First-principles data

Crystal & Space group & Functional & Result \\
\hline
monoclinic As4 Ca1 In2 Sr2 & C2/m & r2SCAN+rVV10 & formation energy from the elements -1.00 eV atom⁻¹ \\
hexagonal Ga1 La3 Se7 Zn1 & P6$_{3}$ & r2SCAN+rVV10 & avg. Bader vol. (La) 21.7 Å^3; avg. Bader vol. (Zn) 14.6 Å^3; avg. Bader vol. (Ga) 13.4 Å^3; avg. Bader vol. (Se) 31.1 Å^3 \\
La2MnZnN & P4/mmm & DFT (r2SCAN) & unscreened plasma frequency 2.72 eV; Fermi velocity v$_{F}$ (rms) 4.67 ×10⁵ m/s; λ × ρ$_{0}$ 32.2 ×10⁻¹⁶ Ω m²; lowest plasma frequency ω$_{p}$ 2.32 eV; ω$_{p}$,max 2.90 eV; resistivity–mean free path product along the best axis 28.5 ×10⁻¹⁶ Ω m² \\
ZnSn4 & I4/mmm & DFT (r2SCAN) & L* 95; a* (CIELAB colour) 0.00; b* coordinate in CIELAB colour space 4; CIELAB chroma 4 \\
cubic Cu1 Ga1 Pt1 Ti1 & F$\bar{4}$3m & DFT (r2SCAN) & optical dielectric constant (real part, 633 nm) 5.7; imaginary relative permittivity (2nk) at 633 nm 19 \\
Sn & I4/m & DFT (r2SCAN) & electronic density of states N(E$_{F}$) with SO coupling 0.47 per eV per atom \\
monoclinic C$_{10}$H$_{14}$ClN$_{5}$O$_{4}$ & P2$_{1}$/m & r2SCAN+rVV10 & N 2p electron count per atom (filled states) 3.6; centre of gravity of the occupied N 2p states with respect to the top of the valence band -6.44 eV; Cl 3p electron count per atom (filled states) 5.7; centre of gravity of the occupied Cl 3p states with respect to the top of the valence band -0.30 eV \\
monoclinic Au2 Cu8 Ni1 & C2/m & DFT (r2SCAN) & elastic shear modulus 44.5 GPa; Young's modulus 122 GPa; negative ratio of transverse to axial strain 0.38; crystal density 11.6 g/cm3; B 164 GPa; universal anisotropy 1.8 \\
YVFe2 & P4/mmm & DFT (r2SCAN) & Y magnetic moment -0.32 μB; V magnetic moment -1.54 μB; Fe magnetic moment 2.62 μB \\
hexagonal Ge2 Ru1 Sc6 & P$\bar{6}$2m & DFT (r2SCAN) & Ge 4p electron count per atom (filled states) 3.5; centroid of the occupied Ge 4p PDOS (E$_{F}$ = 0) -2.45 eV \\
MnGe(SO4)3 & R3c & r2SCAN+U & conduction-band effective mass parallel to the ab plane 0.56 m₀; effective mass of electrons along the crystallographic c axis 0.36 m₀ \\
tetragonal Ga4 Ir1 Ru2 & I4/mmm & DFT (r2SCAN) & imaginary dielectric function ε$_{2}$ (interband only) at 0.5 eV 21; imaginary dielectric function ε$_{2}$ (interband only) at 0.75 eV 17; imaginary dielectric function ε$_{2}$ (interband only) at 1 eV 21; imaginary dielectric function ε$_{2}$ (interband only) at 1.25 eV 23; imaginary dielectric function ε$_{2}$ (interband only) at 1.5 eV 26; imaginary dielectric function ε$_{2}$ (interband only) at 2 eV 30 \\